Simulation summary

| crystal | space group | method | result |
|---|---|---|---|
| La3Al2Ge4 | C2/m, monoclinic | r²SCAN | distance between the nearest aluminum and germanium atoms 2.48 Å; distance between the nearest lanthanum and germanium atoms 3.22 Å; distance between the nearest lanthanum and aluminum atoms 3.23 Å |
| HfNi2Ir | P4/mmm | r²SCAN | distance between the nearest hafnium and iridium atoms 2.68 Å; shortest Ni–Ni bond length 2.68 Å |
| CaAg2Sn | Pmmn | r²SCAN | shortest Ag–Ag bond length 2.88 Å; distance between the nearest silver and tin atoms 2.90 Å; distance between the nearest calcium and silver atoms 3.17 Å |
| HfSn | P213 | r²SCAN | distance between the nearest hafnium and tin atoms 2.93 Å |
| CsGdCl4 | P-1, triclinic | r2SCAN+rVV10 | distance between the nearest gadolinium and chlorine atoms 2.66 Å; distance between the nearest cesium and chlorine atoms 3.36 Å |
| HfRhGa5 | P4/mmm, tetragonal | r²SCAN | distance between the nearest rhodium and gallium atoms 2.51 Å; shortest Ga–Ga bond length 2.73 Å; distance between the nearest hafnium and gallium atoms 2.86 Å |
| ScHfAu6 | Pmm2, orthorhombic | r²SCAN | shortest Au–Au bond length 2.85 Å; distance between the nearest hafnium and gold atoms 2.87 Å; distance between the nearest scandium and gold atoms 2.88 Å |
| PbV2(P2O7)2 | P-1 | r2SCAN+U | distance between the nearest phosphorus and oxygen atoms 1.50 Å; distance between the nearest vanadium and oxygen atoms 1.95 Å; distance between the nearest lead and oxygen atoms 2.52 Å |
| CaCoC2 | Amm2 | r²SCAN | shortest C–C bond length 1.35 Å; distance between the nearest cobalt and carbon atoms 1.91 Å; distance between the nearest calcium and carbon atoms 2.67 Å |
| Co2O(AsO4) | Pnnm, orthorhombic | r2SCAN+U | distance between the nearest arsenic and oxygen atoms 1.68 Å; distance between the nearest cobalt and oxygen atoms 1.87 Å |
| SrCa2Rh | Cmcm, orthorhombic | r²SCAN | distance between the nearest calcium and rhodium atoms 2.95 Å; distance between the nearest strontium and rhodium atoms 3.07 Å |
| Zr2NiIr3Si4 | P-4m2, tetragonal | r²SCAN | distance between the nearest iridium and silicon atoms 2.34 Å; distance between the nearest nickel and silicon atoms 2.38 Å; distance between the nearest zirconium and silicon atoms 2.88 Å |
| BaGa2HfCl8 | P2/m | r2SCAN+rVV10 | distance between the nearest hafnium and chlorine atoms 2.41 Å; distance between the nearest gallium and chlorine atoms 2.80 Å; distance between the nearest barium and chlorine atoms 3.06 Å |
| SrAg4As2 | R-3m, rhombohedral | r²SCAN | distance between the nearest silver and arsenic atoms 2.69 Å; distance between the nearest strontium and arsenic atoms 3.24 Å |
| ScHf2Pd4Ge4 | Immm, orthorhombic | r²SCAN | distance between the nearest palladium and germanium atoms 2.45 Å; distance between the nearest scandium and germanium atoms 2.87 Å; distance between the nearest hafnium and germanium atoms 2.90 Å |
| FrLiCmO3 | Cmcm, orthorhombic | r²SCAN | distance between the nearest lithium and oxygen atoms 1.93 Å; shortest Cm–O bond length 2.26 Å; distance between the nearest francium and oxygen atoms 3.24 Å |
| Na3TaSe3S | R3m, rhombohedral | r2SCAN+rVV10 | distance between the nearest tantalum and sulfur atoms 2.27 Å; distance between the nearest tantalum and selenium atoms 2.41 Å; distance between the nearest sodium and sulfur atoms 2.79 Å |
| ZrTi2Pd4Sb4 | Pm | r²SCAN | distance between the nearest palladium and antimony atoms 2.59 Å; distance between the nearest titanium and antimony atoms 2.74 Å; distance between the nearest zirconium and palladium atoms 2.91 Å |
| LaMgAl | Imma, orthorhombic | r²SCAN | shortest Mg–Mg bond length 2.93 Å; distance between the nearest magnesium and aluminum atoms 2.97 Å; distance between the nearest lanthanum and aluminum atoms 3.37 Å |
| Tl2GeTeO6 | R3 | r2SCAN+rVV10 | distance between the nearest germanium and oxygen atoms 1.90 Å; distance between the nearest tellurium and oxygen atoms 1.93 Å; distance between the nearest thallium and oxygen atoms 2.51 Å |
| V2AuGa | P4/mmm, tetragonal | r²SCAN | distance between the nearest gold and gallium atoms 2.68 Å; shortest V–V bond length 2.68 Å |
| C18H16CoN6O2S2 | P-1 | r2SCAN+rVV10 | distance between the nearest carbon and hydrogen atoms 1.08 Å; distance between the nearest carbon and nitrogen atoms 1.18 Å; distance between the nearest carbon and oxygen atoms 1.25 Å; shortest C–C bond length 1.38 Å; distance between the nearest carbon and sulfur atoms 1.61 Å; distance between the nearest cobalt and nitrogen atoms 2.00 Å |
| Ca2Pt4Zn5 | Fmmm, orthorhombic | r²SCAN | distance between the nearest platinum and zinc atoms 2.50 Å; distance between the nearest calcium and platinum atoms 3.08 Å |
| Sc3SeS3 | I4132, cubic | r²SCAN | distance between the nearest scandium and sulfur atoms 2.54 Å; distance between the nearest scandium and selenium atoms 2.76 Å |